* Sc3InAl3N7 (Cm, No. 8), neutral vacancy on the aluminum sublattice (VAl) (site 3 of 3), relative to the pure elements, supercell of 42 atoms: r2SCAN+D3(BJ) formation energy 8.31 eV